Computed values

| Crystal | Space group | Case | Method | V/N [Å3/atom] |
|---|---|---|---|---|
| Mg2HfTiO6 | Fm-3m | - | r2SCAN | 12.1 |
| hexagonal Laves phase HfFe2 | - | at 10 GPa | PBE | 13.3 |